Computed values

Q: What does GGA-PBEsol give for magnesium gallium sulfide (Cccm)?
A: The hole conductivity effective mass (directional harmonic mean) is 0.602 m₀.

Measurements on unstrained AlSb (zincblende, F-43m) find a hole mass of 0.4 m_e (300 K).
Task: estimate the LDA result for aluminium antimonide ((001) plane strained biaxially by -1.5%).
Answer: hole conductivity effective mass (directional harmonic mean) 0.180 m₀, strain-induced change in total energy 3.534 meV per atom and average in-plane stress (tensile positive) -1.304 GPa

Task: estimate the GGA-PBE result for NbWSSe₃ (P3m1) ((0001)-plane biaxial strain: +2%, cell clamped out of plane).
Answer: calculated band gap 0.00 eV

As measured, unstrained FeNi3 (Cu3Au type, Pm-3m) has a saturation moment per atom of 1.2 μB (ordered, approximate).
Task: estimate the GGA-PBEsol result for L12 FeNi3 (Pm-3m) (+1.5% uniaxial strain along [111]).
Answer: net magnetization 1.19 μ_B/atom

Task: estimate the GGA-PBEsol result for Ga₂NP (P3m1) (in the Al₂NP lattice) (remark: without LO-TO splitting).
Answer: highest Γ-point phonon frequency 585 cm-1

Task: estimate the GGA-PBE result for chromium orthoniobate (I4₁md).
Answer: largest local spin magnetic moment μ_spin 2.741 μ_B

Task: estimate the r²SCAN result for Ti₂N₂O (Cmc2₁) ((100) plane strained biaxially by -3%).
Answer: hole conductivity effective mass (directional harmonic mean) 2.312 m₀

Task: estimate the WC result for La₂GeSiO₇ (Cm).
Answer: effective mass of electrons 0.55 m₀